[PBE0-D3(BJ)/SMD//B3LYP-D4] aqueous Ge–Ge hydrolysis of the germanium model cluster GeH2(GeH3)–GeH3, 1 further explicit water, in pure water, direct path with no adduct (remark: this method missed its lab check): Gibbs free energy of the reactant complex relative to the separated reactants at 25 °C = 17.4 kJ mol⁻¹, ΔGTS (relative to separated reactants, Ge-O formation, Ge-Ge cleavage, H transfer, T = 25 °C) = 186.7 kJ mol⁻¹, free energy of the product complex with respect to the isolated reactants at 25 °C = 46.5 kJ mol⁻¹
[r2SCAN-D4/SMD//B3LYP-D4] the aqueous cleavage of the Si-N bond of Si(OH)3-NHSi(CH3)3 (a cluster model of SiCN) by water (helped by H3PO4), 3 further explicit waters, etchant at 1 mol/L, associative path (remark: this method missed its lab check): Gibbs free energy of the reactant complex relative to the separated reactants at 25 °C = -13.4 kJ mol⁻¹, Gibbs energy of activation Δ‡G for TS1 measured from the isolated reactants (formation of the Si-O bond, 25 °C) = 22.2 kJ mol⁻¹, Gibbs free energy at 25 °C of adduct intermediate Int1 referenced to the infinitely separated reactants = 15.9 kJ mol⁻¹, ΔG of the second intermediate vs. separated reactants (adduct, 25 °C) = 8.6 kJ mol⁻¹, Gibbs free energy of TS3 (Si-N bond cleavage) relative to the separated reactants at 25 °C = 22.4 kJ mol⁻¹, free energy of the product complex with respect to the isolated reactants at 25 °C = -69.6 kJ mol⁻¹
[PBE0-D3(BJ)/SMD//B3LYP-D4] F⁻-induced Sn–N scission under aqueous conditions in the SnF3-NHSn(OH)3 cluster model of an oxidized tin nitride surface, 3 further explicit waters, etchant at 1 mol/L, a path on which the metal first binds the new group (remark: this method missed its lab check; includes the metal's uptake of water; the metal may hold too few waters; forms with a further bridge, which can be much lower, were left out): Gibbs free energy of the reactant complex relative to the separated reactants at 25 °C = -151.0 kJ mol⁻¹, Gibbs energy of activation Δ‡G for TS1 measured from the isolated reactants (formation of the Sn-F bond, 25 °C) = -113.9 kJ mol⁻¹, ΔG of the intermediate vs. separated reactants (bond intact, new ligand other than H2O on the metal, 25 °C) = -188.9 kJ mol⁻¹, second-transition-state Gibbs free energy relative to the reactant asymptote, Sn-O forms and Sn-N breaks, 25 °C = -77.4 kJ mol⁻¹, free energy of the product complex with respect to the isolated reactants at 25 °C = -187.9 kJ mol⁻¹
[ωB97M-V/C-PCM//B3LYP-D4] Si–N bond cleavage in Si(CH3)2(NH2)-NHSiH3 (a cluster model of SiCN) by H3PO4 together with H3O⁺ in aqueous solution, 3 further explicit waters, etchant at 1 mol/L, its parts already together, associative path (remark: this method missed its lab check): Gibbs free energy of the reactant complex relative to the separated reactants at 25 °C = -35.4 kJ mol⁻¹, Gibbs free energy at 25 °C of adduct intermediate Int1 referenced to the infinitely separated reactants = -30.1 kJ mol⁻¹, Gibbs energy ΔG of transition state 2 (transfer of hydrogen) relative to the infinitely separated reactants at 25 °C = -12.4 kJ mol⁻¹, ΔG of the second intermediate vs. separated reactants (adduct, 25 °C) = -55.0 kJ mol⁻¹, Gibbs free energy of TS3 (Si-N bond cleavage) relative to the separated reactants at 25 °C = -49.2 kJ mol⁻¹, free energy of the product complex with respect to the isolated reactants at 25 °C = -76.9 kJ mol⁻¹
[LC-ωPBE-D3(BJ)/SMD//B3LYP-D4] the aqueous cleavage of the Ge-O bond of Ge(GeH3)2(OH)-OGeH3 (a cluster model of germanium's native oxide) by HF with H3O⁺, 3 further explicit waters, etchant at 1 mol/L, its parts already together, direct path with no adduct (remark: this method missed its lab check): Gibbs free energy of the reactant complex relative to the separated reactants at 25 °C = 6.1 kJ mol⁻¹, free energy of activation for Ge–F bond formation with Ge–O bond cleavage and 3 hydrogen transfers at 25 °C, measured from the isolated reactants = 20.1 kJ mol⁻¹, free energy of the product complex with respect to the isolated reactants at 25 °C = -6.3 kJ mol⁻¹
[LC-ωPBE-D3(BJ)/SMD//B3LYP-D4] aqueous-phase scission of the indium–phosphorus bond in In(OH)2(H2O)-PH2 (a molecular model for InP) by the OH⁻ ion, 2 further explicit waters, etchant at 1 mol/L, hydrolysis (remark: this method missed its lab check; includes the metal's uptake of water; the metal may hold too few waters): Gibbs free energy of the reactant complex relative to the separated reactants at 25 °C = -42.1 kJ mol⁻¹, free energy of TS1 with respect to the isolated reactants, In-P rupture, 25 °C = 67.5 kJ mol⁻¹, G(INT) − G(separated reactants), bond broken, no new non-aqua group on the metal, 25 °C = 53.0 kJ mol⁻¹, Gibbs energy ΔG of transition state 2 (transfer of hydrogen) relative to the infinitely separated reactants at 25 °C = 57.1 kJ mol⁻¹, free energy of the product complex with respect to the isolated reactants at 25 °C = -12.3 kJ mol⁻¹
[PBE0-D3(BJ)/SMD//B3LYP-D4] Si-N bond scission by aqueous HF in SiF3-N(SiH3)2 (a model cluster for Si3N4), 1 further explicit water, etchant at 1 mol/L, associative path (remark: this method missed its lab check): Gibbs free energy of the reactant complex relative to the separated reactants at 25 °C = 29.8 kJ mol⁻¹, G(TS1) − G(separated reactants) for Si–F bond formation with H transfer at 25 °C = 40.9 kJ mol⁻¹, Gibbs free energy at 25 °C of adduct intermediate Int1 referenced to the infinitely separated reactants = 35.9 kJ mol⁻¹, Gibbs energy ΔG of transition state 2 (transfer of hydrogen) relative to the infinitely separated reactants at 25 °C = 66.8 kJ mol⁻¹, ΔG of the second intermediate vs. separated reactants (adduct, 25 °C) = 1.4 kJ mol⁻¹, ΔG(isolated reactants → TS3) at 25 °C with the Si-O bond forming in TS3 = 18.3 kJ mol⁻¹
[PBE0-D3(BJ)/SMD//B3LYP-D4] aqueous-phase rupture of the Si–O linkage by the OH⁻ ion in a silylated oxide or low-permittivity film modeled as the cluster Si(C2H5)(CH3)2-OSiH3, 3 further explicit waters, etchant at 1 mol/L, associative path (remark: this method missed its lab check): Gibbs free energy of the reactant complex relative to the separated reactants at 25 °C = 31.5 kJ mol⁻¹, Gibbs energy of activation Δ‡G for TS1 measured from the isolated reactants (formation of the Si-O bond, 25 °C) = 77.3 kJ mol⁻¹, G_rel of the intermediate (adduct, 25 °C, separated reactants as reference) = 74.5 kJ mol⁻¹, ΔG(isolated reactants → transition state 2) for cleavage of the Si–O bond at 25 °C = 79.2 kJ mol⁻¹, free energy of the product complex with respect to the isolated reactants at 25 °C = 1.3 kJ mol⁻¹
[LC-ωPBE-D3(BJ)/SMD//B3LYP-D4] the aqueous cleavage of the Si-C bond of Si(OH)3-CH3 (a cluster model of a low-k organosilicate) by water, 2 further explicit waters, in pure water, direct path with no adduct (remark: this method missed its lab check): Gibbs free energy of the reactant complex relative to the separated reactants at 25 °C = 17.0 kJ mol⁻¹, ΔG‡ (separated-reactant reference), TS with Si-O formation, Si-C cleavage, 3 H transfers, 25 °C = 216.2 kJ mol⁻¹, free energy of the product complex with respect to the isolated reactants at 25 °C = -69.7 kJ mol⁻¹
[ωB97M-V/C-PCM//B3LYP-D4] Zr–O cleavage reaction Zr(OH)3–OSi(OH)3 + H2O2 in water (zirconium silicate cluster model, O–O bond unbroken), 3 further explicit waters, etchant at 1 mol/L, a path on which the metal first binds the new group (remark: this method missed its lab check; includes the metal's uptake of water; the metal may hold too few waters; forms with a further bridge, which can be much lower, were left out): Gibbs free energy of the reactant complex relative to the separated reactants at 25 °C = -51.1 kJ mol⁻¹, TS3 Gibbs energy vs. free reactants (2 H transfers, 25 °C) = -52.5 kJ mol⁻¹
[ωB97M-V/C-PCM//B3LYP-D4] the aqueous cleavage of the Ge-O bond of Ge(OH)3-OGe(OH)3 (a cluster model of GeO2) by water, 6 further explicit waters, in pure water, associative path (remark: this method missed its lab check): Gibbs free energy of the reactant complex relative to the separated reactants at 25 °C = 5.3 kJ mol⁻¹, Gibbs energy of activation Δ‡G for TS1 measured from the isolated reactants (formation of the Ge-O bond, 25 °C) = 14.9 kJ mol⁻¹, Gibbs free energy at 25 °C of adduct intermediate Int1 referenced to the infinitely separated reactants = 14.1 kJ mol⁻¹, ΔG of the second intermediate vs. separated reactants (adduct, 25 °C) = 46.9 kJ mol⁻¹, Gibbs free energy of the third intermediate (adduct) relative to the separated reactants at 25 °C = 24.0 kJ mol⁻¹, relative Gibbs energy of TS4 (Ge-O bond breaking, 25 °C, separated reactants set to zero) = 25.7 kJ mol⁻¹
[PBE0-D3(BJ)/SMD//B3LYP-D4] splitting of the SiH2-Si bond by NH2O⁻ at a (100)-type edge atom of a water-solvated ten-atom silicon cage with dangling bonds saturated by hydrogen, 3 further explicit waters, etchant at 1 mol/L, associative path (remark: this method missed its lab check): Gibbs free energy of the reactant complex relative to the separated reactants at 25 °C = 32.4 kJ mol⁻¹, Gibbs energy of activation Δ‡G for TS1 measured from the isolated reactants (formation of the Si-O bond, 25 °C) = 33.3 kJ mol⁻¹, Gibbs free energy at 25 °C of adduct intermediate Int1 referenced to the infinitely separated reactants = 5.4 kJ mol⁻¹, ΔG‡ of TS2 (Si–Si scission, 25 °C) measured from the separated reactants = 49.1 kJ mol⁻¹, Gibbs free energy change at 25 °C from the separated reactants to the second intermediate, with the bond broken and a new group bonded to the central atom = 14.5 kJ mol⁻¹, Gibbs free energy of intermediate 3 (bond cleaved, new group on the central atom) relative to the separated reactants at 25 °C = 56.0 kJ mol⁻¹
[LC-ωPBE-D3(BJ)/SMD//B3LYP-D4] aqueous cleavage of the Si-O bond of SiF3-OAl(OH)3⁻ (a cluster model of a silicate of Al) by water (helped by H3PO4), 3 further explicit waters, etchant at 1 mol/L, associative path (remark: this method missed its lab check; includes the metal's uptake of water; the metal may hold too few waters; forms with a further bridge, which can be much lower, were left out): Gibbs free energy of the reactant complex relative to the separated reactants at 25 °C = -4.4 kJ mol⁻¹, G(TS1) − G(separated reactants) for Si–O bond formation with H transfer at 25 °C = 24.9 kJ mol⁻¹, Gibbs free energy at 25 °C of adduct intermediate Int1 referenced to the infinitely separated reactants = -5.4 kJ mol⁻¹, free energy at 25 °C of the second activated complex (2 hydrogen transfers) relative to the sum of the individual reactant free energies = 0.6 kJ mol⁻¹, ΔG of the second intermediate vs. separated reactants (adduct, 25 °C) = -7.6 kJ mol⁻¹, ΔG(isolated reactants → TS3) at 25 °C with the Si-O bond forming in TS3 = 23.3 kJ mol⁻¹
[LC-ωPBE-D3(BJ)/SMD//B3LYP-D4] the aqueous cleavage of the Si-Ge bond of SiH2(GeH3)-GeH3 (a cluster model of SiGe) by F⁻, 2 further explicit waters, etchant at 1 mol/L, associative path (remark: this method missed its lab check): Gibbs free energy of the reactant complex relative to the separated reactants at 25 °C = 34.7 kJ mol⁻¹, Gibbs energy of activation Δ‡G for TS1 measured from the isolated reactants (formation of the Si-F bond, 25 °C) = 61.9 kJ mol⁻¹, Gibbs free energy at 25 °C of adduct intermediate Int1 referenced to the infinitely separated reactants = 39.9 kJ mol⁻¹, Gibbs free energy change at 25 °C from the separated reactants to the second intermediate, with the bond broken and a new group bonded to the central atom = 80.7 kJ mol⁻¹, Gibbs free energy of intermediate 3 (bond cleaved, new group on the central atom) relative to the separated reactants at 25 °C = 79.6 kJ mol⁻¹, Gibbs free energy of the fourth transition state (H transfer) relative to the separated reactants at 25 °C = 81.7 kJ mol⁻¹